Calculated properties

At the r2SCAN+rVV10 level, the (100) face of triclinic Pr12Si5Se28 [P1] shows a specific surface energy of 0.66 J/m^2.

According to r²SCAN, the (111) face of cubic ZrRuTe [F-43m] (remark: may be polar) has a specific surface energy of 1.59 J/m^2.

At the r²SCAN level, the (100) face of cubic Sr16HfGe15O48 [Fm-3m] shows a specific surface energy of 1.22 J/m^2.

According to GGA-PBEsol, the (31-1) face of monoclinic Zr5N2 [C2/c] has a specific surface energy of 2.21 J/m^2.

At the r²SCAN level, the (02-1) surface of Mg4In5Ga [P-1] shows a specific surface energy of 0.49 J/m^2.

According to r²SCAN, the (010) surface of YNi4Si [Cmmm] (no spin) has a specific surface energy of 2.02 J/m^2.

At the r²SCAN level, the (10-11) face of trigonal Na8Tl7PbNi8F48 [P312] shows a specific surface energy of 0.45 J/m^2.

At the r2SCAN+rVV10 level, the (113) face of tetragonal ordered In0.5Al0.5Sb [P-4m2] shows a specific surface energy of 0.73 J/m^2.

According to r²SCAN, the (10-12) face of hexagonal La9Al5S21 [P63] has a specific surface energy of 0.75 J/m^2.

At the r2SCAN+U level, the (30-31) surface of hexagonal SrNiO3 [P63/mmc] (no spin) (remark: may be polar) shows a specific surface energy of 1.14 J/m^2.

At the r2SCAN+U level, the (120) surface of Sr15CaCo8Nb8O48 [Cm] (no spin) shows a specific surface energy of 1.80 J/m^2.

According to r²SCAN, the (100) face of orthorhombic Ba5Sb2O2 [Ima2] has a specific surface energy of 0.41 J/m^2.

According to r²SCAN, the (121) face of orthorhombic U3Fe4Ge4 [Immm] has a specific surface energy of 1.34 J/m^2.

According to r2SCAN+rVV10, the (311) face of cubic Bi5S8 [F-43m] has a specific surface energy of 0.29 J/m^2.

At the r2SCAN+rVV10 level, the (101) face of tetragonal Ag2MgGeTe4 [I-42m] shows a specific surface energy of 0.41 J/m^2.

At the r²SCAN level, the (101) face of tetragonal Cs3IO5 [P4/nmm] shows a specific surface energy of 0.25 J/m^2.

At the r2SCAN+rVV10 level, the (111) face of triclinic K2SnSe3 [P-1] shows a specific surface energy of 0.25 J/m^2.

According to r2SCAN+rVV10, the (111) face of L12 ScPt3 [Pm-3m] has a specific surface energy of 2.33 J/m^2.

According to r²SCAN, the (010) surface of Cs2Cd2O3 [P21/c] has a specific surface energy of 0.45 J/m^2.

At the r²SCAN level, the (100) face of monoclinic Ca8Ta11SbO38 [P2] shows a specific surface energy of 1.05 J/m^2.

According to r2SCAN+rVV10, the (102) face of tetragonal Cu2BeSnTe4 [I-4] (remark: may be polar) has a specific surface energy of 0.56 J/m^2.

Experimentally, Cr (Im-3m) has a mean surface energy of 2.3 J/m² (solid at melting point). According to r²SCAN, the (321) face of cubic Cr [Pm-3n] (without spin polarization) has a specific surface energy of 3.88 J/m^2.

According to r2SCAN+rVV10, the (101) face of monoclinic GeTeSe [P21/m] has a specific surface energy of 0.32 J/m^2.

At the r²SCAN level, the (310) face of zircon-type ErPO4 shows a specific surface energy of 0.99 J/m^2.

According to r²SCAN, the (011) face of orthorhombic AgAsSe [Pnma] has a specific surface energy of 0.31 J/m^2.

According to r²SCAN, the (301) face of tetragonal RbInTe2 [I4/mcm] has a specific surface energy of 0.25 J/m^2.

According to r2SCAN+rVV10, the (110) surface of Cu2MgSiSe4 [I-4] has a specific surface energy of 0.74 J/m^2.

According to LDA, the (211) surface of WMo3 [Fm-3m] has a specific surface energy of 3.51 J/m^2.

According to r2SCAN+U, the (100) face of inverse trirutile Mn2TeO6 [P42/mnm] has a specific surface energy of 0.93 J/m^2.

At the r2SCAN+rVV10 level, the (103) surface of La3PtSn [Pnma] shows a specific surface energy of 0.98 J/m^2.

At the r²SCAN level, the (100) face of tetragonal Sc2PdGa8 [P4/mmm] shows a specific surface energy of 1.02 J/m^2.

According to r²SCAN, the (011) face of triclinic Zn2FeV3O11 [P-1] has a specific surface energy of 0.55 J/m^2.